Compound  Symmetry  System  Theory  Remark  Result
ZrTiCu2Si4  P4mm  -  optB88-vdW  -  near-Fermi-level density of states (DOS, window half-width ≈ 0.4 eV) 0.414 states/eV per atom
Co2IrCu2Al3  Pmm2  -  MGGAC  -  near-Fermi-level density of states (DOS, window half-width ≈ 0.4 eV) 0.410 states/eV per atom; spin polarization near the Fermi level -8.57 %; maximum spin magnetic moment on a single atom 1.457 μB
Mo2C  P-31m  -  vdW-DF3-opt2  -  near-Fermi-level density of states (DOS, window half-width ≈ 0.4 eV) 0.655 states/eV per atom
PdNiGe  P4/nmm  Ga substituting for Ni, 1 in 8  N12  -  near-Fermi-level density of states (DOS, window half-width ≈ 0.4 eV) 0.425 states/eV per atom
SrZn11  I41/amd  Ga substituting for Zn (site 3 of 3), 1 in 22  vdW-DF2  -  near-Fermi-level density of states (DOS, window half-width ≈ 0.4 eV) 0.241 states/eV per atom
La5Pd2Au  I4/mcm  neutral La monovacancy (14-fold site), periodic cell with 32 atoms  HSE06  -  near-Fermi-level density of states (DOS, window half-width ≈ 0.4 eV) 0.937 states/eV per atom
La2PTe  R-3m  I substituting for Te, 1 in 7  LDA  -  near-Fermi-level density of states (DOS, window half-width ≈ 0.4 eV) 0.398 states/eV per atom
calcite-type titanium(III) borate  -  neutral N in an interstitial position, periodic cell with 40 atoms  r2SCAN  -  near-Fermi-level density of states (DOS, window half-width ≈ 0.4 eV) 0.232 states/eV per atom; spin polarization near the Fermi level 96.96 %; total spin magnetic moment of the cell 5 μB; maximum spin magnetic moment on a single atom 0.726 μB
Ta6GaSb  Pm-3  -  BEEF-vdW  -  near-Fermi-level density of states (DOS, window half-width ≈ 0.4 eV) 0.979 states/eV per atom
NiCu2Zn3  P4/mmm  -  LDA  -  near-Fermi-level density of states (DOS, window half-width ≈ 0.4 eV) 0.321 states/eV per atom
Ti2MoAl5  P4/mmm  Hf substituting for Ti (site 2 of 2), 1 in 8  HSE03  -  near-Fermi-level density of states (DOS, window half-width ≈ 0.4 eV) 0.453 states/eV per atom
Bi3Se4  R-3m  Mg atom occupying a Bi lattice site (site 1 of 2), 1 out of 12  LDA  -  near-Fermi-level density of states (DOS, window half-width ≈ 0.4 eV) 0.359 states/eV per atom
rock-salt HfN  Fm-3m  Cu substituting for Hf, 1 in 27  r2SCAN  doubtful  near-Fermi-level density of states (DOS, window half-width ≈ 0.4 eV) 0.251 states/eV per atom
BePbSb2  I-42d  -  HSE06  -  near-Fermi-level density of states (DOS, window half-width ≈ 0.4 eV) 0.079 states/eV per atom
TaRuGe  P-6m2  neutral Ge monovacancy, periodic cell with 36 atoms  PBEsol  -  near-Fermi-level density of states (DOS, window half-width ≈ 0.4 eV) 0.600 states/eV per atom
Sc5Si6  P2/m  -  r2SCAN+D3(BJ)  -  near-Fermi-level density of states (DOS, window half-width ≈ 0.4 eV) 0.408 states/eV per atom
indium monobismuthide  P4/nmm  Re atom occupying an In lattice site, x_Re = 25%  WC  -  near-Fermi-level density of states (DOS, window half-width ≈ 0.4 eV) 0.623 states/eV per atom
ZrRuAu2  P4/mmm  -  rMS-RPBEl  doubtful  near-Fermi-level density of states (DOS, window half-width ≈ 0.4 eV) 0.227 states/eV per atom
Sc2Se  P63/mmc  S substituting for Se, 1 in 8  HSE12s  -  near-Fermi-level density of states (DOS, window half-width ≈ 0.4 eV) 1.043 states/eV per atom
NbW3  Fm-3m  neutral Nb-on-W antisite (next to 4 Nb and 4 W), 32-atom cell  HISS  -  near-Fermi-level density of states (DOS, window half-width ≈ 0.4 eV) 0.344 states/eV per atom
TaMo7N8  Cm  P atom occupying a N lattice site (site 5 of 6), 1 out of 16  HSE06  -  near-Fermi-level density of states (DOS, window half-width ≈ 0.4 eV) 0.276 states/eV per atom
ordered BaZnGe0.5Sn0.5  P-6m2  -  r2SCAN  -  near-Fermi-level density of states (DOS, window half-width ≈ 0.4 eV) 0.296 states/eV per atom
Ta3Os  P4/mmm  -  PBEsol  -  near-Fermi-level density of states (DOS, window half-width ≈ 0.4 eV) 0.487 states/eV per atom
NiSbTe  P213  -  r2SCAN  -  near-Fermi-level density of states (DOS, window half-width ≈ 0.4 eV) 0.479 states/eV per atom
RuSn8  P-62m  -  PBEsol  -  near-Fermi-level density of states (DOS, window half-width ≈ 0.4 eV) 0.552 states/eV per atom
YRuGa5  P4/mmm  neutral He in an interstitial position, periodic cell with 28 atoms  LDA  -  near-Fermi-level density of states (DOS, window half-width ≈ 0.4 eV) 0.313 states/eV per atom
A15 Nb3Ir  -  Pd atom occupying a Nb lattice site, 1 out of 24  r2SCAN  -  near-Fermi-level density of states (DOS, window half-width ≈ 0.4 eV) 0.697 states/eV per atom
HfGa7  Fm-3m  -  SG4  -  near-Fermi-level density of states (DOS, window half-width ≈ 0.4 eV) 0.465 states/eV per atom
TiCr  P63/mmc  Fe atom occupying a Cr lattice site, 1 out of 18  r2SCAN+rVV10  -  near-Fermi-level density of states (DOS, window half-width ≈ 0.4 eV) 1.144 states/eV per atom
Nb6FeSn2  P31m  -  r2SCAN  -  near-Fermi-level density of states (DOS, window half-width ≈ 0.4 eV) 0.712 states/eV per atom
BaPt2Cd4  P42/mnm  Hg atom occupying a Cd lattice site, 1 out of 16  PBEsol  -  near-Fermi-level density of states (DOS, window half-width ≈ 0.4 eV) 0.363 states/eV per atom
Cu3Au-type Pt3Sn  -  Zn atom occupying a Sn lattice site, x_Zn = 25%  HSE12s  -  near-Fermi-level density of states (DOS, window half-width ≈ 0.4 eV) 0.420 states/eV per atom